DFT results

Crystal & Symmetry & System & Functional & Work function [eV] & experiment \\
\hline
HfPt5Zn & P4/mmm & (112) surface & r2SCAN & 5.1 & - \\
Fe3Co4Ge & P4/mmm & (112) slab & r2SCAN & 4.8 & - \\
Ru2AlGe2 & I4/mmm & (112) surface & r2SCAN & 5.0 & - \\
Hf4MoGe3 & I4/mcm & (101) surface & r2SCAN & 3.8 & - \\
SrNi4B & P6/mmm & (11-22) surface, no spin & r2SCAN & 3.2 & - \\
In2SbS2 & P-3m1 & (0001) slab & r²SCAN+rVV10 & 4.7 & - \\
PdSn2 & Fm-3m & (111) slab & r2SCAN & 4.2 & - \\
Nb10Ge7 & P-31m & (10-12) slab & r2SCAN & 3.9 & - \\
BaRu2Si2 & Fddd & (101) slab & r2SCAN & 3.6 & - \\
HfTi2Mo3C6 & P6_322 & (10-12) slab & r2SCAN & 3.9 & - \\
Li2Hf3N4 & Immm & (011) surface & r2SCAN & 2.1 & - \\
Sr2La5O3N4 & I4/mmm & (112) slab & r²SCAN+rVV10 & 2.1 & - \\
rock-salt HfN & Fm-3m & (100) surface & r2SCAN & 2.1 & HfN (Fm-3m): work function = 3.7 eV \\
NiIn8Se6 & Pnnm & (100) slab, no spin & r²SCAN+rVV10 & 4.6 & - \\
Pd2Cu & I4/mmm & (001) slab & r2SCAN & 5.1 & - \\
CeB2 & P6/mmm & (10-11) slab & r2SCAN & 2.7 & - \\
NiCoN & P4/mmm & (100) slab & r2SCAN & 5.0 & - \\
SrTa2N2 & R-3m & (0001) slab & r2SCAN & 3.2 & - \\
TaNi7P2 & I4/mmm & (103) surface, no spin & r2SCAN & 4.5 & - \\
Y2OsRh & Fm-3m & (211) slab & r2SCAN & 3.2 & - \\
OsIr2 & Immm & (051) slab & r²SCAN+rVV10 & 5.3 & - \\
Pd6Au3H & Pmmn & (021) slab & r2SCAN & 5.2 & - \\
Sr6In2NF & I4/mmm & (101) slab & r2SCAN & 3.0 & - \\
Zr3Ta2Ga3C & P6_3/mcm & (21-30) slab & PBEsol & 4.5 & - \\